Simulation summary

When PdY$_8$Te$_4$Se$_3$ [R-3m] is calculated with r2SCAN+rVV10, the bulk modulus is 68 GPa.